{"formula": "GaKTeO5", "sg": "P-1", "xc": "PBEsol, fully quasi-harmonic", "mean linear thermal expansion coefficient at 300 K (full QHA, PBEsol) [×10⁻⁶ K⁻¹]": 15.6}
{"formula": "Al4Ni4La8I3", "sg": "P-6m2", "xc": "PBEsol, fully quasi-harmonic", "mean linear thermal expansion coefficient at 300 K (full QHA, PBEsol) [×10⁻⁶ K⁻¹]": 14.0}
{"formula": "KSbB2O6", "sg": "Cc", "xc": "DFT (PBEsol)", "mean linear thermal expansion coefficient at 300 K (full QHA, PBEsol) [×10⁻⁶ K⁻¹]": 13.5, "proportion of the expansion from γ > 0 modes offset by γ < 0 modes at 300 K in PBEsol [%]": 0.0}
{"formula": "Be3BaO4", "sg": "P-62c", "xc": "PBEsol, fully quasi-harmonic", "mean linear thermal expansion coefficient at 300 K (full QHA, PBEsol) [×10⁻⁶ K⁻¹]": 7.1}
{"formula": "CsUSbO6", "sg": "Imma", "xc": "PBEsol, fully quasi-harmonic", "mean linear thermal expansion coefficient at 300 K (full QHA, PBEsol) [×10⁻⁶ K⁻¹]": 5.3}
{"formula": "Hf4In3", "sg": "P6/mmm", "xc": "PBEsol, fully quasi-harmonic", "mean linear thermal expansion coefficient at 300 K (full QHA, PBEsol) [×10⁻⁶ K⁻¹]": 10.5}
{"formula": "LuPO4", "sg": "I41/a", "xc": "PBEsol, fully quasi-harmonic", "mean linear thermal expansion coefficient at 300 K (full QHA, PBEsol) [×10⁻⁶ K⁻¹]": 7.7, "experiment": "LuPO4 (zircon, I41/amd): linear thermal expansion coefficient 6.44 10⁻⁶/K (298 to 1273 K, average over axes, high-temperature XRD)"}
{"formula": "half-Heusler MgLiP", "xc": "DFT (PBEsol)", "mean linear thermal expansion coefficient at 300 K (full QHA, PBEsol) [×10⁻⁶ K⁻¹]": 15.7, "proportion of the expansion from γ > 0 modes offset by γ < 0 modes at 300 K in PBEsol [%]": 0.0}
{"formula": "Mo3U2Si4", "sg": "P2_1/c", "xc": "PBEsol, fully quasi-harmonic", "mean linear thermal expansion coefficient at 300 K (full QHA, PBEsol) [×10⁻⁶ K⁻¹]": 5.8}
{"formula": "V4O8H", "sg": "Pm", "xc": "PBEsol, fully quasi-harmonic", "mean linear thermal expansion coefficient at 300 K (full QHA, PBEsol) [×10⁻⁶ K⁻¹]": 8.6}
{"formula": "YBS3", "sg": "Pna21", "xc": "DFT (PBEsol)", "mean linear thermal expansion coefficient at 300 K (full QHA, PBEsol) [×10⁻⁶ K⁻¹]": 10.6, "proportion of the expansion from γ > 0 modes offset by γ < 0 modes at 300 K in PBEsol [%]": 2}
{"formula": "Ag3F2", "sg": "C2/m", "xc": "PBEsol, fully quasi-harmonic", "mean linear thermal expansion coefficient at 300 K (full QHA, PBEsol) [×10⁻⁶ K⁻¹]": 18.0}